NiW3B3 [Cmcm, No. 63], r2SCAN-optimized geometry with lattice parameters a < b < c by r2SCAN → mean Fermi velocity vF 5.28 ×10⁵ m/s
HgCa2 [Pnma, No. 62], at the r2SCAN equilibrium geometry, lattice constants ordered b < a < c by LAK → mean Fermi velocity vF 4.12 ×10⁵ m/s
LuCoGe2 [Cmcm], r2SCAN structure, axes a < c < b by LAK → mean Fermi velocity vF 6.40 ×10⁵ m/s
PbMgCa [Pnma, No. 62], at the r2SCAN equilibrium geometry, lattice constants ordered b < a < c by PBEsol (remark: its Fermi surface is small, so slight doping could change this greatly) → mean Fermi velocity vF 3.01 ×10⁵ m/s
In4NiLa [Cmcm, No. 63], r²SCAN geometry, a < c < b setting by HSE06 → mean Fermi velocity vF 7.87 ×10⁵ m/s
delta-Pd2Al3 [P-3m1], r2SCAN structure by LAK → mean Fermi velocity vF 10.5 ×10⁵ m/s
Bi2Ni [C2/m, No. 12], structure optimized with r2SCAN, axes chosen so that a > c > b by LAK → mean Fermi velocity vF 6.15 ×10⁵ m/s
Ru2CaP2 [I4/mmm, No. 139], cell and coordinates from the r²SCAN meta-GGA by HSE06 → mean Fermi velocity vF 7.93 ×10⁵ m/s
half-Heusler SnAuMg, cell and coordinates from the r²SCAN meta-GGA by r2SCAN → mean Fermi velocity vF 11.3 ×10⁵ m/s
4H hexagonal Ag, cell and coordinates from the r²SCAN meta-GGA by HSE06 → mean Fermi velocity vF 16.3 ×10⁵ m/s
Sn2CuLi2 [I4_1/amd, No. 141], cell and coordinates from the r²SCAN meta-GGA by PBEsol → mean Fermi velocity vF 8.60 ×10⁵ m/s
In2Au2Sr [Pnma, No. 62], at the r2SCAN equilibrium geometry, lattice constants ordered b < a < c by PBEsol → mean Fermi velocity vF 6.01 ×10⁵ m/s
γ-TiH [P4_2/mmc, No. 131], cell and coordinates from the r²SCAN meta-GGA by LAK (remark: the lattice has imaginary phonons at 295 K in one or more functionals) → mean Fermi velocity vF 3.63 ×10⁵ m/s
LuB4 [P4/mbm, No. 127], cell and coordinates from the r²SCAN meta-GGA by PBEsol → mean Fermi velocity vF 7.05 ×10⁵ m/s
Ta2La3N6 [I4/mmm, No. 139], cell and coordinates from the r²SCAN meta-GGA by PBEsol → mean Fermi velocity vF 5.46 ×10⁵ m/s
ZrGeSb [P4/nmm, No. 129], cell and coordinates from the r²SCAN meta-GGA by LAK → mean Fermi velocity vF 7.61 ×10⁵ m/s